Computed values

LaCo2Ge2 in I4/mmm, (100) surface, 8.0 Å film by DFT-LDA (remark: doubtful: it includes the strain energy of another functional's geometry) → surface energy per unit area 1.61 J/m^2
ordered Sn$_{0.5}$GeSi$_{1.5}$N$_{4}$ in Pm, no. 6, neutral vacant Ge site (Va$_{Ge}$) (site 1 of 2), simulation box of 28 atoms by DFT (PBE) → average outward breathing displacement of the defect's nearest neighbours -0.080 angstrom, largest host-atom relaxation distance 0.205 angstrom
ZnP$_{2}$O$_{6}$ (zinc metaphosphate) in C2/c, no. 15, (001) slab, 9.5 Å slab by DFT (PBE) → ionization energy 7.28 eV
beta1-NiZn, neutral antisite Zn on the Ni sublattice (Zn$_{Ni}$), in the nickel-rich limit, using a cell of 32 atoms by SevenNet-l3i5 (machine-learned potential) → defect formation energy 0.86 eV
ordered GaP$_{0.5}$As$_{0.5}$ in R3m, no. 160, neutral antisite Ga on the As sublattice (Ga$_{As}$) (site 2 of 2), 32-atom host supercell, chemical potentials taken from the elemental phases by DFT-LDA (remark: doubtful) → defect formation energy 1.62 eV
HgFeAl4S8 in F-43m, neutral sulfur vacancy (next to 3 Al and 1 Fe), 28 atoms/cell by DFT (PBEsol) (remark: doubtful) → average DOS within approximately ±0.4 eV of the Fermi level 0.262 states/eV per atom
GaAl$_{5}$N$_{6}$(10$\bar{1}$0) slab in P31m, no. 157, 4.7 Å slab by PBE0@PBE → conduction band minimum below the vacuum level 2.82 eV
TiPtSi$_{2}$ in Pmn2$_{1}$, no. 31 by r2SCAN meta-GGA → cell volume per atom 14.4 Å3/atom
ordered Hf$_{0.5}$Ti$_{0.5}$Si(010) slab in P2$_{1}$/m, no. 11, 3.7 Å slab by DFT (PBEsol) → surface energy per unit area 2.15 J/m^2
InGaAlAs3 in P3m1, neutral As-on-In antisite, 24-atom cell, from the pure elements by rSCAN (remark: doubtful: it includes the strain energy of another functional's geometry) → defect formation energy 1.88 eV
Hf4SiCN2 in C2/m, neutral C interstitial, 24-atom cell by revPBE → average DOS within approximately ±0.4 eV of the Fermi level 0.295 states/eV per atom
TlInAl$_{2}$Br$_{8}$ in P$\bar{1}$, no. 2 by rev-vdW-DF2 (remark: doubtful) → electron band mass 0.77 m_e
NiPt in R$\bar{3}$m, no. 166, Pd substitutional on Pt (Pd$_{Pt}$), 1/16 substitution by DFT-LDA → lattice constant a 2.664 angstrom, c 12.42 angstrom, mean distance between the dopant and its 12 nearest neighbours 2.621 angstrom, volumetric strain based on volume per atom -0.172 %
1T-SnSSe, nanosheet, 2-layer by PBEsol+D3(BJ) (remark: doubtful) → conduction band minimum below the vacuum level 4.98 eV
TaNb$_{5}$N$_{6}$(10$\bar{1}$0) slab in P$\bar{6}$2m, no. 189, 4.4 Å slab by RPBE → average DOS within approximately ±0.2 eV of the Fermi level 0.832 states/eV per atom
rock-salt TiN in Fm-3m, (001) surface, 8.5 Å film by PW91 → average DOS within approximately ±0.2 eV of the Fermi level 0.574 states/eV per atom